Calculated properties

InAl2P3 (P3m1)
functional: AM05
mean atomic volume: 22.2 Å³/atom

AgAuSn$_8$ (No. 21)
functional: DFT (PBEsol)
mean atomic volume: 24.9 Å³/atom